Simulation summary

We ran r2SCAN on HfZrRh2Sb2 (space group R3m, no. 160) and found that its maximum phonon frequency is 243 cm-1, its highest longitudinal-optic mode frequency at the Brillouin zone centre is 243 cm-1, its first moment of the normalized phonon density of states is 159 cm-1, its first-moment Debye temperature is 305 K, its max. phononic bandgap width is 0 cm-1 and its phonon zero-point energy E_ZP is 29.5 meV/atom.
When GeAs2 (space group Pbam, no. 55) is calculated with r2SCAN + spin-orbit coupling (remark: The undoped crystal's own electrons and holes change the coefficient by 10 μV/K or more up to 10¹⁸ per cm³ at 900 K, and the second set's often at heavier doping and lower temperature too. Those values hang on the gap, and on giving electrons and holes the same relaxation time. r2SCAN usually makes a gap too narrow. HSE06 gives these bands a gap of 1.24 eV), the undoped electrical conductivity over relaxation time at 600 K is 0.00060 ×10¹⁸ per Ω m s and the undoped electrical conductivity over relaxation time at 900 K is 0.027 ×10¹⁸ per Ω m s.
We ran PBEsol + spin-orbit coupling on B11 TiAu (space group P4/nmm, no. 129) and found that its a-axis resistivity at 300 K is 14 uOhm cm and its electrical resistivity along the c axis at 300 K is 38 uOhm cm.
We ran HSE06 on Li2NiO2 (space group Immm) and found that its electronic dielectric constant is 3.73, its refractive index n is 1.93, its refractive index anisotropy (Δn) is 0.269, its below-bandgap Fresnel reflectance is 0.101 and its electronic polarizability is 5.25 Å³ per formula unit.
When Sr3Ga2O6 (space group I4/mmm) is calculated with r2SCAN (remark: without LO-TO splitting), the ω_max(Γ) is 652 cm-1.
When Eu3(BO3)2 (space group C2/c, no. 15) (for T = 300 K) is calculated with r2SCAN, the median mean free path of heat-carrying phonons is 29 nm, the median group velocity of heat-carrying phonons is 2.1 km s⁻¹ and the median relaxation time τ of the heat carriers is 11 ps.
We ran r2SCAN+rVV10 on PtSnSe4 (space group P2/m, no. 10) (for T = 300 K) and found that its 50% thermal conductivity accumulation frequency at 100 nm grain size is 67 cm-1 and its 90% thermal conductivity accumulation frequency at 100 nm grain size is 119 cm-1.
We ran r2SCAN+rVV10 on AlCl3 (space group C2/m, no. 12) and found that its Al-projected mean phonon frequency is 308 cm-1 and its Cl-projected mean phonon frequency is 207 cm-1.
When SmRhSn (space group P-62m, no. 189) is calculated with r2SCAN, the axial thermal expansivity (1/a)(da/dT) at 300 K is 23.0 ppm/K, the axial thermal expansivity (1/b)(db/dT) at 300 K is 23.0 ppm/K and the lattice thermal expansion coefficient (1/c)(dc/dT) at 300 K is -11.9 ppm/K.
When holes in Hg3BeSe4 (space group I-42m, no. 121) is calculated with HSE06 + spin-orbit coupling, the thermopower S with 1e+18 carriers/cm³ at 600 K is 584 uV/K, the thermopower S with 1e+19 carriers/cm³ at 600 K is 390 uV/K, the thermopower S with 1e+20 carriers/cm³ at 600 K is 216 uV/K and the thermopower S with 1e+21 carriers/cm³ at 600 K is 91 uV/K.
We ran r2SCAN on PdSnS (space group Pca21) (remark: signs depend on the cell's orientation) and found that its piezoelectric strain constant d15 is -5.0 pC/N, its piezoelectric strain constant d24 is -4.7 pC/N, its piezoelectric strain constant d31 is -3.0 pC/N, its piezoelectric strain constant d32 is -0.8 pC/N and its piezoelectric strain constant d33 is 2.7 pC/N.
We ran r2SCAN and r2SCAN+rVV10 on AuCN (space group P6mm, no. 183) and found that its highest LO frequency of the IR-active modes is 2290 cm-1.